Calculated properties

Crystal; Space group; Method; Interband imaginary permittivity ε″ at 3 eV; Interband imaginary permittivity ε″ at 5 eV
Ta2NiTe5; Cmcm, #63; r²SCAN+rVV10; 7.7; 8.8